Cd7SnS2Se6 in P1, No. 1, neutral vacancy on the S sublattice (next to 4 Cd and 2 Sn), 32-atom cell, chemical potentials of the pure elements; GGA-PBEsol; defect formation enthalpy ΔH_f 1.97 eV
Pt4Cu3Al3 in P1, No. 1, neutral vacancy on the Pt sublattice (next to 3 Al, 5 Cu and 3 Pt), 30-atom cell, chemical potentials of the pure elements; GGA-PBEsol (remark: doubtful: a reported test of magnetic order or of stability may not show what is said of it); defect formation enthalpy ΔH_f 1.86 eV
Mg2Pd9In in P4/mmm, No. 123, neutral In-on-Pd antisite defect (site 4 of 4), 24-atom cell, chemical potentials of the pure elements; r²SCAN+SOC (remark: doubtful: it includes the strain energy of another functional's geometry); defect formation enthalpy ΔH_f -0.98 eV
SrAg2Te2 in I4/mmm, No. 139, neutral Ag-on-Sr antisite defect, 25-atom cell, chemical potentials of the pure elements; GGA-PBEsol; defect formation enthalpy ΔH_f 4.18 eV
Sc2Te3 in P-1, No. 2, neutral Cu interstitial defect, Te-rich environment, 30 atoms per supercell; r2SCAN meta-GGA; defect formation enthalpy ΔH_f 0.77 eV
Cd2SnBr6 in C2/m, No. 12, neutral vacancy on the Sn sublattice, 36-atom cell, chemical potentials of the pure elements; rVV10; defect formation enthalpy ΔH_f 2.46 eV
La10In3Sb3 in P-62m, No. 189, neutral vacancy on the In sublattice, 32-atom cell, chemical potentials of the pure elements; HSE06 hybrid DFT (remark: doubtful: it includes the strain energy of another functional's geometry); defect formation enthalpy ΔH_f 2.02 eV
MgLaPdSi2 in I-4m2, No. 119, neutral Mg-on-Pd antisite defect, 25-atom cell, chemical potentials of the pure elements; PET-OMAD-S (machine-learned potential); defect formation enthalpy ΔH_f 1.62 eV
Sr2Pt4Si3 in C2, No. 5, neutral Pt-on-Si antisite defect (4-fold site), 36-atom cell, chemical potentials of the pure elements; r2SCAN meta-GGA (remark: doubtful: the cells may differ in a second way, such as a distortion that only some of them made, so their differences needn't come from the stated change); defect formation enthalpy ΔH_f 1.08 eV
Zr8C4O in P-4m2, No. 115, neutral vacancy on the Zr sublattice (site 1 of 4), 26-atom cell, chemical potentials of the pure elements; GGA-PBEsol; defect formation enthalpy ΔH_f 4.61 eV
VW4CN4 in P3m1, No. 156, neutral vacancy on the W sublattice (site 4 of 4), 40-atom cell, chemical potentials of the pure elements; GGA-PBEsol; defect formation enthalpy ΔH_f -0.65 eV
Zr3PdCu2Al3 in P31m, neutral Zr-on-Cu antisite, 27-atom cell, from the pure elements; OFR2 (remark: doubtful: it includes the strain energy of another functional's geometry); defect formation enthalpy ΔH_f 2.47 eV
ZrRhPdAl in I-4m2, neutral Zr vacancy, 32-atom cell, from the pure elements; GGA-PBEsol; defect formation enthalpy ΔH_f 2.59 eV
BaIr in R-3m, No. 166, neutral vacancy on the Ir sublattice, Ba-rich environment, 28 atoms per supercell; GGA-PBEsol (remark: doubtful); defect formation enthalpy ΔH_f 1.01 eV
LiBa5Nb4O15 in R-3m, No. 166, neutral vacancy on the O sublattice (site 3 of 3), 25-atom cell, chemical potentials of the pure elements; r2SCAN meta-GGA; defect formation enthalpy ΔH_f 6.54 eV
Pt3Ni5GeSi3 in Pm, neutral O interstitial, 24-atom cell, from the pure elements; DFT-LDA (remark: doubtful: it includes the strain energy of another functional's geometry); defect formation enthalpy ΔH_f -0.06 eV
Ta5C2N3 in Cm, No. 8, neutral vacancy on the C sublattice (site 1 of 2), 30-atom cell, chemical potentials of the pure elements; GGA-PBEsol; defect formation enthalpy ΔH_f 2.00 eV
In6GaAlN8 in Pm, No. 6, neutral interstitial N, 32-atom cell, chemical potentials of the pure elements; GGA-PBEsol; defect formation enthalpy ΔH_f 2.49 eV
Mg5Pd in P31m, No. 157, neutral Mg-on-Pd antisite defect, Mg-rich environment, 72 atoms per supercell; rMS-RPBEl (remark: doubtful: it includes the strain energy of another functional's geometry); defect formation enthalpy ΔH_f 0.32 eV
Hf3TiC4 in Pmmm, neutral Ti vacancy, 32-atom cell, from the pure elements; PET-OMat-S (machine-learned potential); defect formation enthalpy ΔH_f 8.22 eV
La3Si2N3O4 in I-4m2, No. 119, neutral interstitial N, 60-atom cell, chemical potentials of the pure elements; SevenNet-l3i5 (machine-learned potential); defect formation enthalpy ΔH_f 1.03 eV
NaSnF2Cl in P2_1/m, No. 11, neutral vacancy on the Cl sublattice, 30-atom cell, chemical potentials of the pure elements; r²SCAN+D3(BJ)-ATM; defect formation enthalpy ΔH_f 3.65 eV
MgLaRu in P31m, No. 157, neutral vacancy on the Ru sublattice (next to 6 La and 3 Mg), 27-atom cell, chemical potentials of the pure elements; GGA-PBEsol; defect formation enthalpy ΔH_f -0.21 eV
Cd5B3O9Cl in Cm, neutral Cd vacancy (next to 2 Cl and 4 O), 36-atom cell, from the pure elements; MACE-MPA-0+D3(BJ) (machine-learned potential); defect formation enthalpy ΔH_f 3.80 eV